At the r2SCAN + spin-orbit coupling level, Cd₂ZnTe₂Se in Cmc2₁, #36 shows an intrinsic Seebeck coefficient at 600 K of -754 uV/K and an intrinsic Seebeck coefficient at 900 K of -508 uV/K.

At the HSE06 + spin-orbit coupling level, holes in CsH2PO2 in Pnma (remark: The holes are so heavy that they may hop rather than move in bands, which the calculation assumes) shows a S at carrier concentration 1e+18 cm⁻³ and T = 900 K of 822 uV/K, a S at carrier concentration 1e+19 cm⁻³ and T = 900 K of 624 uV/K, a S at carrier concentration 1e+20 cm⁻³ and T = 900 K of 425 uV/K and a S at carrier concentration 1e+21 cm⁻³ and T = 900 K of 225 uV/K.